DFT results

At the r2SCAN+rVV10 level, K2ZrSb2Se6 (C2/m, no. 12) shows a modulus of elasticity in shear of 18 GPa and an elastic modulus (E) of 47 GPa.